Q: What does r²SCAN + T-matrix and Boltzmann transport give for Li_{Al} in sapphire (aluminium oxide) (charge -2, no free-carrier scattering, averaged over directions) (remark: this method missed its lab check on dopants that give free carriers; the defect's scattering is probably a little low)?
A: The threshold defect concentration (lowering the lattice thermal conductivity at 300 K by 10%) is 9.1e+19 cm⁻³.

Task: estimate the ωB97M-V//ωB97X-D3(BJ) result for the gas-phase dissociative ionization e⁻ + GaH3(thf) → GaH3⁺ (as loosely held pieces) + THF + 2 e⁻ (thf: tetrahydrofuran) (remark: not checked against measurements).
Answer: thermochemical threshold energy at 0 K 10.95 eV

Task: estimate the HSE06 hybrid DFT result for a H_{i}-V_{As} pair in gallium(III) arsenide (GaAs) (charge -1, spin 1/2, about C1 symmetry, nucleus: Ga with 4 As at 2.45 to 2.46 Å, 4.13 Å from the atom with the most spin) (remark: this charge is never the stable one; the isotropic part lacks core polarization).
Answer: isotropic ⁶⁹Ga hyperfine coupling a 137 MHz and axial ⁶⁹Ga hyperfine coupling b (A∥ = a + 2b) 6.58 MHz

Q: What does rev-vdW-DF2 in Quantum ESPRESSO on VASP's geometries give for a bilayer of α-In2Se3 (fourfold side down) on α-In2Se3 (fourfold side up) midway between AcBbA BcCaB and AcBbA CaAbC stacking (sites lettered from the bottom, anions in capitals) (remark: not checked against measurements; a layer's own planes slip at some shifts, so it may keep its form only by symmetry; sensitive to the choice of valence shells)?
A: The energy relative to AcBbA BcCaB stacking is 18.04 meV per unit cell.

Q: What does RPBE-D3//r²SCAN+rVV10 give for 3-hexyne adsorbed on α-cristobalite SiO2(101) with 2.4 OSiMe3 and 2.4 OH per nm² (coverage 0.61 per nm², intact) (remark: not checked against measurements; distant slab atoms move, so it may depend on the cell's size; one of several forms of this termination; at best metastable, as a reacted form is lower in r2SCAN+rVV10)?
A: The adsorption energy (negative if bound) is -0.68 eV.

Task: estimate the HISS result for V_O near the a-HfO2/a-InGa3Zn2O8 interface (2.0 Å into the amorphous HfO2 from interface 2, total charge +2, reaction: H in the O vacancy + H on a nearby anion → the vacancy + H2) (remark: one path at one site in one model; not checked against measurements).
Answer: reverse barrier 0.13 eV

Task: estimate the r²SCAN+rVV10 result for lone Li atom on a substrate-free h-BN monolayer having a divacancy (where it lands, in a periodic sheet of 70 atoms).
Answer: highest filled level relative to the vacuum (on the atom's side) -5.58 eV and lowest empty level relative to the vacuum (on the atom's side) -4.12 eV

Q: What does r2SCAN meta-GGA give for the Cu/HfN/Cu trilayer of fcc Cu(111) and rock-salt HfN(001), the HfN being 4 atomic planes thick (listed from the bottom up, matched at 15:8:15 surface cells, strained by up to 1.8%, close-packed rows parallel, the two leads aligned) (remark: an idealized interface)?
A: The interlayer spacing (between the HfN and the upper Cu) is 2.65 Å, the shortest N-Cu distance (between the HfN and the upper Cu) is 2.45 Å and the shortest Hf-Cu distance (between the HfN and the upper Cu) is 2.66 Å.

Task: estimate the transition-state theory on HSE06-D3(BJ)//r²SCAN+rVV10 result for the reaction Mo(CO)6 → Mo(CO)5* + CO on Si(100)-(2×1), with one Cl on each dimer atom (1.18 nm² cell, gas at 10 Pa) (remark: r2SCAN+rVV10 missed its lab check on sticking probabilities).
Answer: Arrhenius activation energy of the reaction from the adsorbed state (250 °C) 1.49 eV, log10 of the rate constant of the reaction from the adsorbed state in s⁻¹ (250 °C) -0.8, log10 of the reverse rate constant in s⁻¹ (250 °C) 7.4 and log10 of the reaction probability per collision (250 °C) -14.6

Task: estimate the HISS result for Rh on Zr's site in monoclinic ZrO2 (space group P21/c) (net spin 1 μB at charge -4 and 0 μB at charge -5, in a metastable form at charge -5) (remark: one charge is never the lowest (negative U); it has rearranged away from the named sites).
Answer: mass-weighted displacement ΔQ between the charge states (-4/-5) 8.61 amu^½ Å and largest displacement of an atom between the charge states (-4/-5) 0.75 Å

Q: What does r²SCAN+rVV10 give for the reaction H* + H* → H2(g) (recombinative desorption) at two bonded surface atoms (Ga-H and P-H) on otherwise clean In0.5Ga0.5P(110) (1.36 nm² cell) (remark: not checked against measurements; one random arrangement of the alloy)?
A: The reaction energy (to the separated products) is 0.39 eV, the reaction energy (to the adsorbed products, before desorption) is 0.31 eV and the desorption energy of the gaseous product is 0.08 eV.

Task: estimate the scalar-relativistic r²SCAN result for a free pair of neutral sulfur and krypton atoms (lowest electronic state found, positive if the Kr end is positive).
Answer: dipole moment (1.8 Å apart) 3.38 D, dipole moment (2 Å apart) 3.47 D, dipole moment (2.2 Å apart) 3.34 D, dipole moment (2.4 Å apart) 1.69 D, dipole moment (2.6 Å apart) 1.31 D and dipole moment (2.8 Å apart) 0.95 D